{"formula": "Ni2TbH6", "sg": "P4/mmm, no. 123", "xc": "r2SCAN", "atomic volume [A^3/atom]": 9}
{"formula": "C15 Ru2La", "sg": "Fd-3m, no. 227", "xc": "r2SCAN+rVV10", "remark": "the magnetic order is undecided", "net spin moment [μB per atom]": 0.1}
{"formula": "Rb2Cd2W3O12", "sg": "R3", "xc": "r2SCAN", "optical dielectric constant": 2.87, "lowest zone-center optical phonon frequency [cm⁻¹]": 30, "wavenumber of the highest vibrational mode at the Brillouin zone center with TO–LO splitting [cm⁻¹]": 977}
{"formula": "La2Si6O15", "sg": "R-3c", "xc": "r2SCAN, of the electrons alone, at long wavelengths", "refraction index": 1.664, "birefringence δ": 0.017}